We ran RPBE on r2SCAN geometries on W on Ru's site at the antiphase boundary on (110) in ruthenium aluminide (RuAl) (space group #221) (with a shift of 1/2[1-11], after sliding sideways from the ideal structure) (remark: not checked against measurements; the reference site may not be converged) and found that its E_seg at the site nearest the fault plane, negative for binding is -0.321 eV.
When the gas-phase abstraction SiH(N(CH3)2)3 + CH3 → Si(N(CH3)2)3 + CH4 is calculated with ωB97X-D3(BJ), the doublet TS entropy relative to isolated reactants (T = 298 K, p = 1 bar) is -119.5 J/(mol K) and the ΔE_ZPE (doublet TS minus separated reactants) is 1.0 kJ/mol.
When an O atom (bonded to 1 In and 2 Ga; 2.80 Å from the defect) at interstitial H (charge +1; as a hydroxyl; nearest metals Ga at 2.3 Å, Ga at 2.5 Å, Ga at 2.6 Å, Ga at 2.7 Å and Ga at 2.9 Å) in amorphous In-Ga-O with In:Ga = 1:5 is calculated with r²SCAN (remark: not checked against measurements; a learned potential made the glass; without the cell's charged background, about 0.2 eV higher per unit of positive charge; with the core hole its sign may differ), the O 1s XPS binding energy shift (initial-state approximation) referenced to the mean of all O sites in the defect-free film is 0.25 eV and the initial-state ΔBE(O 1s) vs. the same atom without the defect is 0.52 eV.
When a surface Hf atom (bonded to 4 F and 4 O; 2.2 Å below the adsorbate-free surface's top heavy atom) beside intact adsorbed SiHMe3 on fluorinated monoclinic HfO2(-111), with 18.3 F per nm² (coverage 0.76 per nm²) is calculated with PBEsol ΔSCF on r2SCAN+rVV10 geometries (remark: its lab check passed, but had no case like this; the surface is metastable, as it has a lower form; its calibration, in a metal, may not carry over; a bond of the surface opens; less sure for a transition metal in a compound), the binding energy E_b of the hafnium 4f7/2 level with respect to the vacuum level of the surface without adsorbates (calibrated to one measured line) is 24.23 eV.
When the reaction O-InMe2* + N2O → O-InMe(OMe)* + N2 (oxidant's insertion; following O-H* + InMe3 → O-InMe2* + CH4; the grafted In is bonded to one O and one OH of the surface) on α-cristobalite SiO2(101) with a single-silanol density of 4.9 nm⁻² (1.63 nm² cell) is calculated with transition-state theory on r2SCAN+rVV10 (remark: not checked against measurements), the base-10 log of the elementary-step rate constant, in s⁻¹, from the adsorbed initial state at 300 °C is -5.4 and the base-10 log of the elementary-step rate constant, in s⁻¹, from the adsorbed initial state at 400 °C is -2.8.
When Ir(C2H4)2Cp adsorbed on Ir(211) precovered with 7.7 NH per nm² (1.82 nm² cell) is calculated with rev-vdW-DF2, the Bader net charge Q_ads is -0.48 e, the adsorption-induced work function shift Δφ is 0.11 eV and the highest-frequency harmonic mode of the adsorbate is 3139 cm^-1.
When NO adsorption on fluorinated bixbyite Y2O3(111), bridging F coverage 3.1 nm⁻² (coverage 0.52 per nm², intact) is calculated with ωB97M-V//r2SCAN+rVV10 (remark: not checked against measurements), the adsorption energy (negative if bound) is -0.25 eV.
We ran r²SCAN on a complex of the zinc self-interstitial and a substitutional nitrogen impurity at the oxygen site in zinc(II) oxide (ZnO) (charge +1, C1 symmetry, local vibrational mode: the 2nd highest of 3 found about its light atoms) (remark: may lie within the host's longitudinal optical band) and found that its KE(defect N)/KE(mode) is 0.60, its fractional contribution to the mode kinetic energy from a Zn neighbour 1.96 Å away from the N of the defect is 0.02 and its inclination to the c axis of the motion of the nitrogen atom in the defect is 80 degrees.
When Ru(CH2CHCHCH2)(CO)3* + O* → Ru(CO)3* + CH2CHCHCH2O* on Ru(0001) predosed to 10.1 O per nm² (1.59 nm² cell) is calculated with harmonic transition-state theory on RPBE//rev-vdW-DF2 (remark: a ligand is bound by another atom than usual; the barrier may be too low, as DFT didn't follow the whole path; a lower path may have been missed; only an estimate, as no saddle converged; may be too fast, as any rise to the separated fragments isn't counted), the log10 of the forward rate constant in site⁻¹ s⁻¹ at 200 °C and unit coverages is -2.1, the log10 of the forward rate constant in site⁻¹ s⁻¹ at 300 °C and unit coverages is 1.0 and the log10 of the forward rate constant in site⁻¹ s⁻¹ at 400 °C and unit coverages is 3.2.
We ran r2SCAN on HSE06 geometries on a complex of a substitutional zirconium impurity at the aluminum site and a substitutional scandium impurity at the aluminum site in aluminum nitride (AlN) (charge -1, spin 1, about Cs symmetry, nucleus: N with 2 Al at 1.80 Å, 1 Zr at 2.09 Å and 1 Sc at 2.12 Å, 2.09 Å from the atom with the most spin) (remark: the sign means little, as η is near 1) and found that its quadrupolar coupling constant C_Q for nitrogen-14 is -0.62 MHz.
We ran rev-vdW-DF2 on the reaction Mo((CH3)3CN)2Cl2* → Mo((CH3)3CN)2Cl* + Cl* on Mo(110) precovered with 6.8 Cl per nm² (1.75 nm² cell) (remark: this method missed its lab check on clean surfaces' barriers; an earlier saddle may be higher; the clean surface's value is doubtful) and found that its change in transition-state energy from the clean surface, with both energies relative to the gas is 3.75 eV.
We ran LAK on r2SCAN geometries on an In atom (bonded to 5 O at 2.03 to 2.21 Å) in non-crystalline In–Ga–Zn oxide with [In]:[Ga]:[Zn] = 2:1:2 (defect-free, quenched sample 5) (remark: such values missed their lab check, which had only other elements; a learned potential made the glass) and found that its QCC C_Q for In-115 is 224 MHz.
When a substitutional palladium impurity at the titanium site in rutile (titania) (net spin 1 μB at charge +1 and 0 μB at charge 0) is calculated with HSE06 (remark: the same atoms are lower as another defect; depends on the cell's size; such energies were too low in their lab check), the classical (Franck-Condon) emission energy for radiative electron capture at charge +1 is 2.02 eV.
When the recoil ejection of WH from the surface of clean W(110) surface after addition of 21.2 H/nm² (kick along the outward normal to the group WH as a whole with ligands that it shared with its neighbours, which has 10 W-W, 3 W-H and 1 H-W bonds to the surface and whose W lies 1.21 Å below the highest atom, 0.85 nm² cell at 0 K) is calculated with r²SCAN, the average net atomic charge (Bader) per H atom bonded to it before the recoil is applied is -0.32 e and the average net atomic charge (Bader) per W atom bonded to it before the recoil is applied is 0.28 e.
When interstitial platinum (Pt_i) diffusion in Ti2AlC (space group #194) is calculated with r²SCAN (remark: not checked against measurements), the barrier to migration parallel to the (001) plane is 0.46 eV, the upper bound on the migration barrier for three-dimensional diffusion is 9.30 eV and the dissolution energy of Pt at the rate-limiting saddle point (reference: bulk platinum) is -0.47 eV.
We ran LAK on r2SCAN geometries on a Zn atom (neighbours O at 1.95, 1.96 and 1.97 Å; nearest metal Zn at 2.79 Å; 2.14 Å from the defect) at an O vacancy with one H 3.8 Å away (charge 0; as H on metal; the missing O was bonded to 1 In and 2 Zn; the metals nearest to the vacant site are Zn at 1.8 Å, In at 1.9 Å, Zn at 2.1 Å, Zn at 2.5 Å and Zn at 3.2 Å) in low-density amorphous InGaZnO4 (5.24 g/cm³) (remark: a learned potential made the glass; this form is never the stable one in HSE06) and found that its local s spin magnetization inside the PAW sphere is 0.005 electrons, its p-orbital spin population in the atom's PAW sphere is 0.016 electrons and its d component of the site-projected spin magnetisation (PAW sphere) is 0.013 electrons.
When a substitutional gold impurity at the carbon site in tantalum hemicarbide (Ta2C) (space group #164) is calculated with r²SCAN (remark: not checked against measurements), the solution energy of Au relative to bulk Au and diamond is 8.43 eV.
When a shorted capacitor of polar (Pca21) Hf0.5Zr0.5O2 (001) between Ti-ended TiC(111) electrodes (8 cation planes thick, ordered alloy, rock-salt TiC strained to fit the film, abrupt single-domain model, polarization counted from cubic fluorite) is calculated with LDA on r2SCAN+rVV10 geometries (remark: the same calculation in HSE06 missed its lab check; the film became distorted at an interface), the electron Schottky barrier height with polarization pointing away from the interface is 0.67 eV and the electron injection barrier at the electrode to which the polarization points is 0.28 eV.
We ran r2SCAN+rVV10 on Pca2₁ HfO2 with an uncompensated oxygen-vacancy concentration of 3.12% of the O sublattice ((111) film at +2% biaxial strain, Hf32O62 cell, uniform polarization reversal with oxygen crossing the cation planes, through Pbcm) (remark: not checked against measurements) and found that its ferroelectric switching barrier is 170.5 meV per formula unit, its E_reversed − E_initial (dopants fixed in place) is 0.0 meV per formula unit, its P_s along c (ΔP/2) is 70.2 μC/cm² and its out-of-plane component of the spontaneous polarization (P_s) is 40.1 μC/cm².
When the ligand transfer F* + Al(C2H5)3 → C2H5* + AlF(C2H5)2, which hands C2H5 to a top Al atom (originally bonded to 2 O and 2 F) on amorphous Al2O3 film surface carrying 7.2 fluorine atoms per nm² (1.11 nm² cell) is calculated with transition-state theory on rev-vdW-DF2//r2SCAN+rVV10 (remark: r2SCAN+rVV10 missed its lab check on barriers; a higher saddle may lie on the way; one patch of a glass that a learned potential made; the products lie above the transition state; the surface is metastable, as it has a lower form), the log10 of the kinetic constant in s⁻¹ for the adsorbed molecule passing over the barrier at 150 °C is 4.8, the log10 of the kinetic constant in s⁻¹ for the adsorbed molecule passing over the barrier at 250 °C is 6.2 and the log10 of the kinetic constant in s⁻¹ for the adsorbed molecule passing over the barrier at 350 °C is 7.2.
We ran LDA on r2SCAN+rVV10 geometries on a short-circuited MoSi2(110)/wurtzite AlN(0001)/MoSi2(110) capacitor (8 cation planes thick, tetragonal MoSi2 strained to fit the film, abrupt single-domain model, polarized from bottom to top, with one N vacancy in the outermost layer at the bottom interface, one per 75 Å², neutral cell) (remark: not checked against measurements; an electrode reconstructed) and found that its energy of vacancy formation (uncorrected, N2 reservoir at 0 K) is 3.69 eV.
When the surface reaction Si2H6* → SiH3SiH2* + H* over Si-terminated CoSi2(111) with a preadsorbed cyclopentadienyl density of 4.0 per nm² (1.49 nm² cell) is calculated with harmonic transition-state theory on optB88-vdW//rev-vdW-DF2 (remark: the same calculation in rev-vdW-DF2 missed its lab check on clean surfaces' barriers; the layer has a lower arrangement that the search missed), the decadic logarithm of the forward rate coefficient in s⁻¹ at 200 °C is 0.0, the decadic logarithm of the forward rate coefficient in s⁻¹ at 300 °C is 2.0, the decadic logarithm of the forward rate coefficient in s⁻¹ at 400 °C is 3.5 and the log10 of the probability of reaction per impinging gas molecule at 300 °C, provided the layer does not block it is -8.7.
We ran HSE06 on a substitutional platinum impurity at the zirconium site in m-zirconium dioxide (charge -1, spin 1/2, about C1 symmetry, nucleus: O with 3 Zr at 2.08 to 2.19 Å and 1 Pt at 2.29 Å, 2.29 Å from the atom with the most spin) (remark: this charge is never the stable one) and found that its oxygen-17 hyperfine interaction tensor eigenvalue closest to zero is -79.2 MHz, its principal component of A(¹⁷O) with the second-largest magnitude is -79.3 MHz, its ¹⁷O principal hyperfine coupling constant (largest in magnitude) is -128 MHz and its core spin-polarisation contribution to A_iso(¹⁷O) is 12.5 MHz.
When the reaction chd* → cyclo[CH2CHCHCHCHCH]* + H* on Rh(111) precovered with 2.5 Me-amd per nm² (1.57 nm² cell, Me-amd: N,N'-dimethylacetamidinate, chd: 1,3-cyclohexadiene) is calculated with harmonic transition-state theory on r2SCAN+rVV10//rev-vdW-DF2 (remark: the same calculation in rev-vdW-DF2 missed its lab check on clean surfaces' barriers; any barrier to entering the layer is left out; the slab's lower magnetic state isn't used; may be too fast, as any rise to the separated fragments isn't counted), the log10 of the probability of reaction per impinging gas molecule at 300 °C, provided the layer does not block it is 0.0.
When an O atom (bonded to 2 In and 2 Zn; 3.68 Å from the defect) at an O vacancy (charge +2; the missing O was bonded to 1 In and 3 Zn; nearest metals In at 1.9 Å, Zn at 2.2 Å, Zn at 2.6 Å, Zn at 3.0 Å and Zn at 3.3 Å) in amorphous In-Zn-O with In:Zn = 1:1 is calculated with LAK on r2SCAN geometries (remark: such values missed their lab check; a learned potential made the glass; includes a lasting rearrangement of the glass), the electric quadrupole coupling constant C_Q of the O-17 nucleus is -1.45 MHz.
When an O atom (bonded to 3 Ga; 3.07 Å from the defect) at an O vacancy (charge 0; the missing O was bonded to 3 Ga; nearest metals Ga at 1.6 Å, Ga at 2.5 Å, Zn at 2.6 Å, Ga at 2.6 Å and Ga at 3.3 Å) in non-crystalline In–Ga–Zn oxide with [In]:[Ga]:[Zn] = 1:3:2 is calculated with LAK on r2SCAN geometries (remark: such values missed their lab check; a learned potential made the glass), the electric quadrupole coupling constant C_Q of the O-17 nucleus is 5.19 MHz.
We ran HSE06 on r2SCAN geometries on an O atom (bonded to 3 Ga; 2.87 Å from the defect) at interstitial H (charge +1; as a hydroxyl; nearest metals Ga at 2.5 Å, Ga at 2.6 Å, Ga at 3.1 Å, Ga at 3.4 Å and Ga at 3.5 Å) in amorphous Ga-Zn-O with Ga:Zn = 5:1 (remark: such values missed their lab check; a learned potential made the glass) and found that its electric quadrupole coupling constant C_Q of the O-17 nucleus is 5.62 MHz.
When a substitutional titanium impurity at the magnesium site in magnesia (MgO) (charge +1, spin 1/2, about D4h symmetry, nucleus: Ti with 6 O at 2.01 to 2.09 Å, part of the defect and with the most spin) is calculated with PBEsol on HSE06 geometries (remark: not checked against measurements), the ⁴⁷Ti quadrupolar coupling constant is 31.1 MHz.
When Zr solute at the Σ13 (510)/[001] symmetrical tilt grain boundary of fcc Cu (substituting for Cu 2.1 Å from the boundary plane, one solute atom per 0.98 nm²) is calculated with r²SCAN (remark: this method missed its lab check), the segregation energy relative to a substitutional site in bulk Cu (negative = favorable segregation) is -0.43 eV.
We ran r2SCAN+rVV10 on antipolar orthorhombic Pbca ZrO2 with a potassium cation fraction of 6.25% and a compensating oxygen-vacancy concentration of 4.69% of O sites (stress-free, one quasi-random Zr30K2O61 cell) (remark: not checked against measurements) and found that its minimum pseudocubic lattice parameter is 5.022 angstrom, its intermediate pseudocubic lattice constant is 5.150 angstrom and its longest pseudocubic lattice constant is 5.276 angstrom.
We ran r2SCAN+rVV10//rev-vdW-DF2 on CH2N(ads) → CH2(ads) + N(ads) on tetragonal MoSi2(110) (Mo/Si termination) (remark: the same calculation in rev-vdW-DF2 missed its lab check) and found that its activation energy from the adsorbed reactant is 1.35 eV.
We ran HISS on a V_O–H complex near the m-HfO2(001)/a-SiO2 interface (0.6 Å into the amorphous SiO2 from interface 1) (remark: one site in one model; the passivant doesn't stay bonded at the defect; a nearby site is lower; a lower state of another sort isn't counted; includes a wider rearrangement of the stack; not checked against measurements) and found that its passivation reaction energy (negative if exothermic) exchanging atoms with H2 molecules (Fermi level at mid-gap of monoclinic HfO2) is 0.32 eV.